DFT results

Formula  Space group  System  Theory  Remark  Result
Mo2SeTe3  P3m1  -1% uniaxial strain along [0001]  DFT (LDA)  -  computed band gap 0.38 eV
HfCu  Cm  -  PET-OMAD-S (machine-learned potential)  -  formation energy -0.14 eV/atom
CoFe2O4  Fd-3m  -3% biaxial strain in the (001) plane  PET-OMat-S (machine-learned potential)  -  energy difference ΔE with respect to the unstrained lattice 12.35 meV atom⁻¹; average in-plane stress (tensile positive) -6.163 GPa
VNbO4  Cmmm  +1% biaxial strain in the (001) plane  DFT-PBEsol  -  total magnetic moment per atom 0.30 μB per atom
titanium orthosilicate  Pmma  +2.25% biaxial strain in the (001) plane, other dimensions held  vdW-DF-cx  doubtful  m_h* (harmonic average over directions) 1.341 m₀
CaSnCl4  P4/nmm  at 4 GPa  GLLB-SC  doubtful  electron effective mass m* 0.81 m₀
CsRbGa6  Cm  +5.4% shear strain between [010] and [100]  DFT-r2SCAN  doubtful: the k-points may have missed a band edge, or a crossing of bands  computed band gap 0.37 eV
AsIn3Sb2  P3m1  +1.5% shear strain between [0001] and [11-20]  RPBE  -  energy difference ΔE with respect to the unstrained lattice 0.454 meV atom⁻¹; shear stress component 0.269 GPa